Computed values

Task: estimate the HSE result for pyrochlore bismuth platinate.
Answer: calculated widest DOS gap near the Fermi level E$_{F}$ 2.113 eV and calculated E$_{gap}$ (HOMO-LUMO) 2.113 eV

Task: estimate the HSE result for Ru$_\text{Al}^{0}$ (8-fold site) in Ru$_{2}$CoAl$_{3}$ (space group No. 129) (24-atom cell) (remark: doubtful).
Answer: net spin magnetic moment per cell 4.959 μB

Q: What does HSE give for Ag$_{2}$In$_{9}$Pb (space group No. 12) (far pair)?
A: The density of electronic states g(E) within roughly 0.4 eV on either side of the Fermi level is 0.370 states/eV per atom.

Task: estimate the r2SCAN+rVV10 result for the (010) surface of Co6GaAl5 (space group Cmmm) (12.0 Å film).
Answer: density of electronic states g(E) within roughly 0.2 eV on either side of the Fermi level 0.469 states/eV per atom

Q: What does GGA-PBEsol give for CoPt$_{2}$Pd(110) surface (space group No. 123) (3.8 Å film)?
A: The vacuum work function is 5.42 eV.

Q: What does HSE give for Fe$_{2}$NiAs(100) surface (space group No. 139) (3.5 Å film) (remark: doubtful: it includes the strain energy of another functional's geometry)?
A: The specific surface energy is 1.32 J m⁻².

Task: estimate the LDA result for Ag$_\text{Ga}^{0}$ (site 1 of 2) in NaAgGa$_{2}$S$_{4}$ (space group No. 82) (32-atom cell) (remark: doubtful: the moment doesn't fit the electron count, so bands are partly filled on this k-mesh).
Answer: net spin magnetic moment per cell 1.324 μB and maximum local spin moment 0.180 μB

Q: What does HSE give for the (100) surface of HfPtPdCu (space group I-4m2) (9.9 Å film)?
A: The calculated band gap is 0.00 eV.

Task: estimate the HSE result for Ti$_{8}$C$_{4}$NO$_{3}$ (space group No. 166).
Answer: stiffness matrix element C33 479.4 GPa, stiffness matrix element C44 170.3 GPa and isotropic Poisson ratio (VRH) 0.231

Task: estimate the LDA result for ordered Zr$_{0.5}$Ti$_{0.5}$N(001) surface (space group No. 141) (8.8 Å film) (remark: doubtful: it includes the strain energy of another functional's geometry).
Answer: specific surface energy 1.77 J m⁻²

Task: estimate the r²SCAN result for a sheet of Hf2S2SeTe (space group Pm) (1 layer).
Answer: ionization potential 5.21 eV

Q: What does HSE give for the (010) surface of La3Pd3Ge (space group Imm2) (10.8 Å film)?
A: The vacuum work function is 3.18 eV.

Q: What does HSE give for the (100) surface of CuIrS2 (space group C2/m) (5.8 Å film)?
A: The mean NN distance is 2.356 Å, the film thickness t from the outermost nuclear positions is 4.865 Å and the separation of the closest pair of atoms is 2.343 Å.

Q: What does r²SCAN give for Ca$_\text{Mo}$ in layered hexagonal MgMoN$_{2}$ (1 in 8) (remark: doubtful: the moment doesn't fit the electron count, so bands are partly filled on this k-mesh)?
A: The net spin magnetic moment per cell is 2.125 μB and the maximum local spin moment is 0.365 μB.

Q: What does PET-OMAD-S (machine-learned potential) give for the (001) surface of Ti2NbGe6 (space group C222) (13.5 Å film)?
A: The specific surface energy is 1.56 J m⁻².

Q: What does r²SCAN give for IrPtSn$_{4}$(101) surface (space group No. 123) (11.1 Å film)?
A: The mean NN distance is 2.738 Å, the film thickness t from the outermost nuclear positions is 9.252 Å and the separation of the closest pair of atoms is 2.682 Å.

Task: estimate the GGA-PBEsol result for Ba$_{2}$RhPdGa(101) surface (space group No. 129) (8.5 Å film).
Answer: specific surface energy 0.74 J m⁻²

Task: estimate the r²SCAN result for TiHfCN(110) surface (space group No. 123) (4.4 Å film).
Answer: specific surface energy 1.77 J m⁻²

Task: estimate the GGA-PBEsol result for TiAg$_{2}$Al (space group No. 123).
Answer: calculated band gap 0.00 eV

Task: estimate the WC result for Ta$_{2}$W(001) surface (space group No. 139) (9.8 Å film) (remark: doubtful: it includes the strain energy of another functional's geometry).
Answer: specific surface energy 2.96 J m⁻²

Task: estimate the r2SCAN+SOC result for UWC$_{2}$(001) surface (space group No. 62) (16.5 Å film).
Answer: density of electronic states g(E) within roughly 0.2 eV on either side of the Fermi level 1.076 states/eV per atom

Q: What does r2SCAN+D3(BJ)-ATM give for Pd$_\text{Ag}$ (site 1 of 2) in Ag$_{4}$Al$_{5}$ (space group No. 2) (1 in 16)?
A: The density of electronic states g(E) within roughly 0.4 eV on either side of the Fermi level is 0.307 states/eV per atom.

Task: estimate the GGA-PBEsol result for CaZnPH(11$\bar{2}$0) surface (space group No. 166) (6.0 Å film).
Answer: ionization potential 4.12 eV

Task: estimate the TM result for Si$_\text{O}$ in rutile vanadium dioxide (space group No. 136) (25% Si).
Answer: density of electronic states g(E) within roughly 0.4 eV on either side of the Fermi level 0.485 states/eV per atom, electron spin polarization in an energy window around E$_{F}$ 32.65 %, net spin magnetic moment per cell 1.922 μB and maximum local spin moment 1.287 μB

Q: What does vdW-DF3-opt1 give for Cu6Zn5Ge (space group P2/m) (remark: doubtful: it includes the strain energy of another functional's geometry)?
A: The formation energy is -0.05 eV per atom.

Q: What does HSE give for La$_{2}$PtAl$_{6}$Si$_{4}$(10$\bar{1}$1) surface (space group No. 166) (10.8 Å film)?
A: The density of electronic states g(E) within roughly 0.2 eV on either side of the Fermi level is 0.238 states/eV per atom.

Q: What does HSE give for a neutral N vacancy (site 5 of 8) in InAl7N8 (space group Pm) (32-atom cell)?
A: The calculated widest DOS gap near the Fermi level E$_{F}$ is 2.610 eV and the calculated E$_{gap}$ (HOMO-LUMO) is 0.000 eV.

Q: What does LDA give for Ca$_{2}$Pd$_{2}$Ag(100) surface (space group No. 71) (8.9 Å film)?
A: The density of electronic states g(E) within roughly 0.2 eV on either side of the Fermi level is 0.316 states/eV per atom.

Q: What does MACE-MPA-0+D3(BJ) (machine-learned potential) give for BiInSb$_{2}$Se$_{6}$ (space group No. 8)?
A: The formation energy is -0.40 eV per atom.

Task: estimate the GGA-PBEsol result for Zn$_\text{Li}$ in trigonal lithium potassium sulphate (1 in 6).
Answer: calculated widest DOS gap near the Fermi level E$_{F}$ 2.667 eV and calculated E$_{gap}$ (HOMO-LUMO) 0.880 eV

Q: What does AM05 give for Ni$_{4}$Pt$_{4}$Cu (space group No. 139) (remark: doubtful: it includes the strain energy of another functional's geometry)?
A: The formation energy is -0.02 eV per atom.

Q: What does HSE give for ZrIr$_{5}$P (space group No. 123)?
A: The density of electronic states g(E) within roughly 0.4 eV on either side of the Fermi level is 0.358 states/eV per atom.